{"compound": "NiSeO₃ (nickel selenite)", "space_group": "Pnma", "system": "biaxially strained by -4.5% in the (001) plane", "method": "r2SCAN", "remark": "not the ground state", "magnetic moment [Bohr magnetons per atom]": 0.40}
{"compound": "Cr₃Fe₅ intermetallic", "space_group": "Cmmm", "system": "biaxially strained by -2% in the (001) plane", "method": "mBEEF", "remark": "doubtful", "magnetic moment [Bohr magnetons per atom]": 0.65}
{"compound": "Mn5Ir4", "space_group": "I4/mmm", "method": "HSE12s", "remark": "not the ground state", "magnetic moment [Bohr magnetons per atom]": 2.35}
{"compound": "K2RuF6", "space_group": "P-3m1", "method": "r2SCAN", "magnetic moment [Bohr magnetons per atom]": 0.22}
{"compound": "GdOF (gadolinium oxyfluoride)", "space_group": "Cmme", "method": "PBEsol+U", "magnetic moment [Bohr magnetons per atom]": 0.00}
{"compound": "MnGa₄ intermetallic", "space_group": "Im-3m", "system": "+2% equibiaxial strain in (110), other strain components zero", "method": "LDA", "remark": "not the ground state", "magnetic moment [Bohr magnetons per atom]": 0.07}
{"compound": "Pd₃Ni₄ intermetallic", "space_group": "Immm", "method": "MVS", "magnetic moment [Bohr magnetons per atom]": 0.60}
{"compound": "Mn₂AlGaN (manganese aluminum gallium nitride)", "space_group": "P4/mmm", "method": "LDA", "magnetic moment [Bohr magnetons per atom]": 0.68}
{"compound": "ZrTiVSe₆ (zirconium titanium vanadium selenide)", "space_group": "Cm", "method": "LDA", "magnetic moment [Bohr magnetons per atom]": 0.13}
{"compound": "FeCoAl intermetallic", "space_group": "P6₃/mmc", "method": "WC", "magnetic moment [Bohr magnetons per atom]": 0.96}
{"compound": "Fe₇InCN", "space_group": "P4/nmm", "method": "HISS", "remark": "doubtful: the cells may be in different spin or electronic states, so their differences needn't come from the stated change", "magnetic moment [Bohr magnetons per atom]": 1.87}
{"compound": "double perovskite Pb₂FeMoO₆", "method": "HSE06", "remark": "doubtful", "magnetic moment [Bohr magnetons per atom]": 0.40}